First-principles data

r2SCAN+rVV10 run on trigonal PtV₂Te₃ (space group P3m1) finished: ρ_calc = 8.35 g/cm3, decomposition energy (negative if stable) = 52 meV per atom, E_coh = 4.43 eV/atom, DOS at EF = 0.26 per eV per atom
r2SCAN run on triclinic Ca₂SnSiTe₆ (space group P1̄) finished: ρ_calc = 4.71 g/cm3, decomposition energy (negative if stable) = 35 meV per atom, E_coh = 3.40 eV/atom